Simulation summary

* monoclinic zirconia, nearest-neighbor C_O–Ta_Zr pair, charge 0, spin 1/2, on the O site with 4 Zr at a mean 2.21 Å, about C1 symmetry, nucleus: O with 3 Zr at 2.05 to 2.18 Å, 2.95 Å from the atom with the most spin: HSE06 hybrid DFT (remark: this charge is never the stable one) ¹⁷O HFC principal value Aii (lowest in magnitude) -3.33 MHz, ¹⁷O A-tensor eigenvalue of intermediate magnitude -3.43 MHz, largest-magnitude principal value of the ¹⁷O hyperfine tensor -14.0 MHz, core correction A1c to the ¹⁷O Fermi-contact hyperfine coupling 2.73 MHz
* monoclinic hafnium oxide in No. 14, nearest-neighbor Si_Hf–Sn_Hf pair, charge +1, spin 1/2, about C1 symmetry, nucleus: O with 4 Hf at 2.14 to 2.31 Å, 2.48 Å from the atom with the most spin: HSE06 hybrid DFT ¹⁷O HFC principal value Aii (lowest in magnitude) -7.61 MHz, ¹⁷O A-tensor eigenvalue of intermediate magnitude -7.77 MHz, largest-magnitude principal value of the ¹⁷O hyperfine tensor -31.0 MHz, core correction A1c to the ¹⁷O Fermi-contact hyperfine coupling 6.22 MHz
* α-Al2O3 in R-3c, interstitial Ni, charge -1, spin 1/2, about C1 symmetry, nucleus: O with 3 Al at 1.82 to 1.90 Å and 1 Ni at 1.97 Å, 1.97 Å from the atom with the most spin: HSE06 hybrid DFT (remark: this charge is never the stable one) ¹⁷O HFC principal value Aii (lowest in magnitude) -159 MHz, ¹⁷O A-tensor eigenvalue of intermediate magnitude -160 MHz, largest-magnitude principal value of the ¹⁷O hyperfine tensor -221 MHz, core correction A1c to the ¹⁷O Fermi-contact hyperfine coupling 14.7 MHz
* hafnon (hafnium silicate), Y_Hf, charge 0, spin 1/2, about C1 symmetry, nucleus: O with 1 Si at 1.64 Å and 2 Hf at 2.14 to 2.26 Å, 2.66 Å from the atom with the most spin: HSE06 hybrid DFT (remark: the defect's images may have set the spin's place) ¹⁷O HFC principal value Aii (lowest in magnitude) -2.67 MHz, ¹⁷O A-tensor eigenvalue of intermediate magnitude -2.76 MHz, largest-magnitude principal value of the ¹⁷O hyperfine tensor -10.5 MHz, core correction A1c to the ¹⁷O Fermi-contact hyperfine coupling 1.91 MHz
* HfZrO4 (HZO) in No. 7, nearest-neighbor La_Zr–Y_Hf pair, polar orthorhombic phase, Hf and Zr in alternate (001) planes, charge -1, spin 1/2, about C1 symmetry, nucleus: O with 1 Hf at 2.06 Å, 1 O at 2.08 Å, 1 Zr at 2.13 Å and 1 La at 2.33 Å, with the most spin: HSE06 hybrid DFT (remark: this charge is never the stable one) ¹⁷O HFC principal value Aii (lowest in magnitude) 29.9 MHz, ¹⁷O A-tensor eigenvalue of intermediate magnitude 30.8 MHz, largest-magnitude principal value of the ¹⁷O hyperfine tensor -231 MHz, core correction A1c to the ¹⁷O Fermi-contact hyperfine coupling 74.7 MHz
* β-gallium oxide, nearest-neighbor Fe_Ga–Zn_Ga pair, charge +2, spin 3, on the Ga site with 4 O at a mean 1.84 Å and the Ga site with 6 O at a mean 2.00 Å, about C1 symmetry, nucleus: O with 2 Ga at 1.82 to 1.96 Å and 1 Fe at 1.98 Å, 1.98 Å from the atom with the most spin: HSE06 hybrid DFT (remark: the ground state is unsure) ¹⁷O HFC principal value Aii (lowest in magnitude) -10.1 MHz, ¹⁷O A-tensor eigenvalue of intermediate magnitude -12.6 MHz, largest-magnitude principal value of the ¹⁷O hyperfine tensor -18.8 MHz, core correction A1c to the ¹⁷O Fermi-contact hyperfine coupling 3.69 MHz
* α-quartz germanium dioxide, nearest-neighbor Al_Ge–Al_Ge pair, charge -1, spin 1/2, about C1 symmetry, nucleus: O with 1 Ge at 1.71 Å and 1 Al at 1.73 Å, 2.73 Å from the atom with the most spin: HSE06 hybrid DFT ¹⁷O HFC principal value Aii (lowest in magnitude) -0.61 MHz, ¹⁷O A-tensor eigenvalue of intermediate magnitude -0.78 MHz, largest-magnitude principal value of the ¹⁷O hyperfine tensor -25.2 MHz, core correction A1c to the ¹⁷O Fermi-contact hyperfine coupling 6.67 MHz
* cubic yttrium oxide, nearest-neighbor Ge_Y–Hf_Y pair, charge -1, spin 1/2, on the Y site with 6 O at a mean 2.28 Å and the Y site with 6 O at a mean 2.28 Å, about C1 symmetry, nucleus: O with 3 Y at 2.14 to 2.21 Å, 3.39 Å from the atom with the most spin: HSE06 hybrid DFT ¹⁷O HFC principal value Aii (lowest in magnitude) -9.87 MHz, ¹⁷O A-tensor eigenvalue of intermediate magnitude -9.92 MHz, largest-magnitude principal value of the ¹⁷O hyperfine tensor -15.9 MHz, core correction A1c to the ¹⁷O Fermi-contact hyperfine coupling 1.39 MHz